Simulation summary

r2SCAN+rVV10 gives cubic InAl7Sb8 [F-43m, cubic] a crystal density of 4.45 g/cm3, an energy relative to competing phases of 5 meV atom⁻¹ and a cohesive energy per atom of 3.43 eV/atom.
DFT (r2SCAN) predicts that TiVAl2 [P4/mmm] has a crystal density of 4.12 g/cm3, an energy relative to competing phases of 28 meV atom⁻¹, a cohesive energy per atom of 4.51 eV/atom and a DOS at E_F of 0.49 per eV per atom.
r2SCAN+rVV10 gives cubic Mg6TiO8 [Fm-3m, cubic] a crystal density of 3.60 g/cm3, an energy relative to competing phases of 35 meV atom⁻¹ and a cohesive energy per atom of 5.65 eV/atom.
r2SCAN+rVV10 predicts that Li2Sn2S3 [C2/m] has a crystal density of 3.49 g/cm3, an energy relative to competing phases of 65 meV atom⁻¹ and a cohesive energy per atom of 3.65 eV/atom.
DFT (r2SCAN) gives tetragonal TaMo4 [I4/m, tetragonal] a crystal density of 11.69 g/cm3, an energy relative to competing phases of 6 meV atom⁻¹, a cohesive energy per atom of 6.20 eV/atom and a DOS at E_F of 0.43 per eV per atom.
DFT (r2SCAN) gives monoclinic Dy2RhGa3 [Cm, monoclinic] a crystal density of 9.04 g/cm3, an energy relative to competing phases of 43 meV atom⁻¹ and a DOS at E_F of 0.55 per eV per atom.
DFT (r2SCAN) gives SrRh2B2 [I4/mmm] a crystal density of 6.53 g/cm3, an energy relative to competing phases of 32 meV atom⁻¹, a cohesive energy per atom of 5.63 eV/atom and a DOS at E_F of 0.13 per eV per atom.
r2SCAN+rVV10 predicts that CuBCl4 [P-42c] has a crystal density of 2.86 g/cm3, an energy relative to competing phases of 32 meV atom⁻¹ and a cohesive energy per atom of 3.58 eV/atom.
DFT (r2SCAN) gives orthorhombic MgZn2BeO4 [Pmn2_1, orthorhombic] a crystal density of 4.58 g/cm3, an energy relative to competing phases of 54 meV atom⁻¹ and a cohesive energy per atom of 4.73 eV/atom.
DFT (r2SCAN) gives tetragonal ScZr4N4 [I4/m, tetragonal] a crystal density of 6.41 g/cm3, an energy relative to competing phases of 45 meV atom⁻¹, a cohesive energy per atom of 6.89 eV/atom and a DOS at E_F of 0.37 per eV per atom.
DFT (r2SCAN) predicts that tetragonal SmCoSi [P4/nmm, tetragonal] has a crystal density of 7.15 g/cm3, an energy relative to competing phases of -54 meV atom⁻¹ and a DOS at E_F of 0.35 per eV per atom.
DFT (r2SCAN) gives hexagonal RaAl2O4 [P6_322, hexagonal] a crystal density of 5.28 g/cm3, an energy relative to competing phases of -54 meV atom⁻¹ and a cohesive energy per atom of 6.15 eV/atom.